{"formula": "orthorhombic LuNiCd4", "sg": "#63", "xc": "DFT (r2SCAN)", "net magnetic moment [μB/atom]": 0.00}
{"formula": "YSeCl", "sg": "Pmmn", "xc": "r2SCAN+rVV10", "net magnetic moment [μB/atom]": 0.00}